Within Boltzmann equation in r2SCAN, AlRb5O4 (P21/c) (temperature: 100) is found to have a directionally averaged lattice thermal conductivity κ_L at 100 K from the r2SCAN phonon BTE of 1.17 W/m-K, a lattice thermal conductivity along the least conductive direction at 100 K (BTE, r2SCAN) of 1.11 W/m-K, a lattice thermal conductivity anisotropy ratio κ_max/κ_min at 100 K (BTE, r2SCAN) of 1.11, a mean ratio of phonon line width to phonon frequency at 100 K (DFT-BTE, r2SCAN) of 1.63 % and a relative coherence contribution to the lattice thermal conductivity at 100 K (BTE, r2SCAN) of 12.71 %. Cs4Hg3Zn3Ge2Se12 (C2) (temperature: 100) was studied in Boltzmann equation in r2SCAN, where its directionally averaged lattice thermal conductivity κ_L at 100 K from the r2SCAN phonon BTE equals 0.57 W/m-K, its lattice thermal conductivity along the least conductive direction at 100 K (BTE, r2SCAN) equals 0.41 W/m-K, its lattice thermal conductivity anisotropy ratio κ_max/κ_min at 100 K (BTE, r2SCAN) equals 1.74, its mean ratio of phonon line width to phonon frequency at 100 K (DFT-BTE, r2SCAN) equals 1.68 % and its relative coherence contribution to the lattice thermal conductivity at 100 K (BTE, r2SCAN) equals 16.47 %.